Computed values

[PBE] CuGaS2 in I-42d, on the lattice of CuGaSe2: mean NN distance = 2.445 Å, mean S-site bond distance (CN = 4) = 2.452 Å
[PBE] MoWO₄, 2D slab: mean NN distance = 2.034 Å, thickness d from the bottommost to the topmost atom = 2.459 Å, a-axis lattice constant = 2.831 Å, b-axis length = 4.904 Å, mean O-site bond distance (CN = 3) = 2.045 Å
[PBEsol] Ag₃Ni in No. 123, -1.5% [110] uniaxial strain, lateral dimensions fixed: mean NN distance = 2.657 Å, minimum first-shell coordination distance d_min of Ni = 2.611 Å, maximum distance from Ni to its first-shell neighbors = 2.795 Å
[LDA] InAlSb2 in R3m, on the lattice of InGaSb2: mean NN distance = 2.677 Å, mean Al-site bond distance (CN = 4) = 2.670 Å